reactant complex of the gas-phase protolysis Ir(Me-amd)(CO)2 + HI → IrI(CO)2 + HMe-amd, singlet; HMe-amd: N,N'-dimethylacetamidine, Me-amd: N,N'-dimethylacetamidinate; ωB97X-D3(BJ); d(H–N) for the bond formed by the reaction 2.76 Å; H-N MBO (bond formed on reaction) 0.00
SiH3N(CH3)2 + H2O2 → SiH3OOH + HN(CH3)2 protolysis transition state in the gas phase, S = 0 pathway; ωB97X-D3(BJ); r(H–N) for the bond being formed 1.20 Å; MBO(H···N) for the bond being formed 0.58